| formula | space group | system | functional | remark | surface energy per unit area [J m-2] |
|---|---|---|---|---|---|
| cubic V3Ni2Si | Fd-3m, cubic | (100)-oriented surface, treated as non-magnetic | DFT (PBEsol) | - | 2.5 |
| cubic Ca3AuN | Pm-3m, cubic | (110)-oriented surface | DFT (PBEsol) | - | 0.8 |
| hexagonal ZrWC2 | P63/mmc, hexagonal | (20-21)-oriented surface | DFT (r2SCAN) | - | 2.9 |
| orthorhombic Cs2SrF4 | Pbam, orthorhombic | (101)-oriented surface | DFT (r2SCAN) | - | 0.3 |
| monoclinic Hg2GeTe2Se2 | C2, monoclinic | (110)-oriented surface | r²SCAN+rVV10 | may be polar | 0.4 |
| spinel Hf3N4 | - | (310)-oriented surface | DFT (r2SCAN) | - | 2.0 |
| monoclinic Cs2KHgInTeS3 | P21/c, monoclinic | (101)-oriented surface | DFT (r2SCAN) | - | 0.2 |
| orthorhombic TiCoB3 | Cmcm, orthorhombic | (010)-oriented surface, treated as non-magnetic | DFT (r2SCAN) | - | 2.9 |
| triclinic Nb2Se9 | P-1, triclinic | (-312)-oriented surface | r²SCAN+rVV10 | - | 0.2 |
| monoclinic ordered Hf0.25Ti0.75O2 | P2/c, monoclinic | (211)-oriented surface | r²SCAN+rVV10 | - | 1.3 |
| rhombohedral Y6Ni23 | R3m, rhombohedral | (10-11)-oriented surface | DFT (r2SCAN) | - | 1.9 |
| orthorhombic TaPd4PtAu2Bi | Amm2, orthorhombic | (001)-oriented surface | DFT (PBEsol) | - | 0.4 |
| orthorhombic Ba3AuO4 | Pmma, orthorhombic | (010)-oriented surface | DFT (r2SCAN) | - | 0.5 |
| tetragonal SrBeI4 | I41/amd, tetragonal | (310)-oriented surface | r²SCAN+rVV10 | - | 0.2 |
| tetragonal Sc3AsS3 | P41, tetragonal | (210)-oriented surface | DFT (r2SCAN) | - | 0.7 |
| Zr5Bi3 | P63/mcm | (11-22) surface | r²SCAN+rVV10 | - | 1.2 |
| tetragonal TlHfO(AsO4) | P41, tetragonal | (101)-oriented surface | DFT (r2SCAN) | - | 0.8 |
| monoclinic ThHfO4 | P2/c, monoclinic | (11-1)-oriented surface | r²SCAN+rVV10 | - | 1.2 |
| DyPt3Si2 | C2/m | (11-3) surface | DFT (r2SCAN) | - | 1.3 |
| rhombohedral La3Ni4 | R-3, rhombohedral | (02-21)-oriented surface, treated as non-magnetic | DFT (r2SCAN) | - | 0.9 |
| C15 ZrZn2 | - | (110)-oriented surface | DFT (r2SCAN) | - | 1.7 |
| Al3RuO6 | R3 | (0001) surface | DFT (r2SCAN) | - | 1.7 |
| tetragonal Cu2NiSi | I-4m2, tetragonal | (111)-oriented surface, treated as non-magnetic | DFT (r2SCAN) | - | 1.7 |
| rhombohedral KBa6CaBi3Te3 | R3, rhombohedral | (3-2-12)-oriented surface | r²SCAN+rVV10 | - | 0.6 |
| tetragonal Ca4SnSe5 | I4/m, tetragonal | (100)-oriented surface | r²SCAN+rVV10 | - | 0.6 |
| rhombohedral SrLaAlGeO6 | R3, rhombohedral | (11-26)-oriented surface | DFT (r2SCAN) | - | 1.5 |
| MgSe | Cmcm | (150) surface | DFT (r2SCAN) | - | 0.3 |
| monoclinic ordered HfZnGe0.5Si0.5 | C2/m, monoclinic | (31-2)-oriented surface | DFT (r2SCAN) | - | 1.1 |
| tetragonal KAl(CN2)2 | P-4n2, tetragonal | (113)-oriented surface | DFT (r2SCAN) | perhaps lowered by a distortion | 0.5 |
| tetragonal CoNi2Al3Si4 | I4/mmm, tetragonal | (211)-oriented surface, treated as non-magnetic | DFT (r2SCAN) | - | 1.5 |
| rhombohedral Ca2BiNbO6 | R3, rhombohedral | (01-15)-oriented surface | DFT (r2SCAN) | - | 0.9 |
| Ir15Ga16 | Fm-3m | (331) surface | DFT (r2SCAN) | - | 1.5 |